Calculated properties

* CuZn2O3 [P3m1]: SevenNet-0 (machine-learned potential) C44 23.58 GPa, Voigt-Reuss-Hill Poisson ratio ν_VRH 0.397, speed of sound (longitudinal, polycrystalline) 5.484 km/s, S-wave velocity of the polycrystalline material 2.268 km/s, Debye temperature Θ_D from the average sound velocity 332.4 K